First-principles data

Crystal & Functional & Remark & Result \\
\hline
Y5Si3 on AlGaN2(0001) & r2SCAN & - & areal energy density of the interface 0.08 J/m² \\
a-Ti$_{0.6}$Zn$_{0.4}$O$_{1.37}$N$_{0.15}$ in contact with GaN & r2SCAN & a learned potential made the glass & gate dielectric density 4.077 g/cm^3; electronic dielectric constant of the gate insulator 4.718 \\
amorphous Zr0.8La0.2O1.9 on 4H-SiC & r2SCAN with hybrid band edges & a learned potential made the glass & valence band offset ΔE$_{v}$ (positive if lower in Zr$_{0.8}$La$_{0.2}$O$_{1.9}$) 2.169 eV \\
P4/nmm LaOF(001) on Fm-3m Rh(100) & r2SCAN+rVV10 & this method missed its lab check & out-of-plane ε$_{∞}$ of the film 3.15 \\
a-SiO$_{2}$ with a Co$_{3}$Mo metal gate & r2SCAN & a learned potential made the glass & effective work function 4.151 eV; Φ$_{m}$,vac (separated metal slab) 4.316 eV; unrelaxed work of separation 1.060 J/m² \\
cubic BaF$_{2}$(111)/cubic CoSi$_{2}$(111) & r2SCAN+rVV10 & an idealized interface; this method failed its lab check & clamped-ion inverse interface capacitance 2.7 m²/F; ΔEOT (frozen ions) 0.9 Å \\
Bi(0001)/ZrO$_{2}$(100) (polar orthorhombic hafnia structure) interface & r2SCAN+rVV10 with HSE06 band edges & - & Φ$_{Bn}$ 1.65 eV \\
Pm-3m ScPt(110) on Ccce AuSn4(110) & r2SCAN+rVV10 & - & work of separation 1.95 J/m²; d$_{min}$ (film–substrate) 2.69 Å; contact potential difference -0.63 eV \\
a-ZrO$_{2}$ with a crystalline Zr$_{3}$Mo metal gate, with 4.5 interfacial O atoms per nm² & r2SCAN & a learned potential made the glass & Φ$_{m}$,vac (separated metal slab) 3.652 eV; unrelaxed work of separation 4.036 J/m² \\
YSi on AlN(10-10) & r2SCAN & - & areal energy density of the interface 1.36 J/m² \\
Al$_{x}$Ga$_{1-x}$Sb (x = 0.0625)/AlP$_{1-x}$Sb$_{x}$ (x = 0.875) heterojunction, (001) orientation, at the in-plane lattice constant of Al$_{0.0625}$Ga$_{0.9375}$Sb & HSE06 + spin-orbit coupling & - & conduction band offset ΔE$_{c}$ (positive if lower in Al$_{0.0625}$Ga$_{0.9375}$Sb) 0.284 eV; valence band offset ΔE$_{v}$ (positive if lower in AlP$_{0.125}$Sb$_{0.875}$) 0.464 eV; calculated band gap E$_{g}$ of Al$_{0.0625}$Ga$_{0.9375}$Sb 0.637 eV; calculated band gap E$_{g}$ of AlP$_{0.125}$Sb$_{0.875}$ 1.385 eV \\
HfSeS/GeSe heterobilayer & HSE06 with r2SCAN's spin-orbit shift & - & calculated band gap E$_{g}$ of GeSe 1.819 eV; calculated band gap E$_{g}$ of HfSeS 1.411 eV \\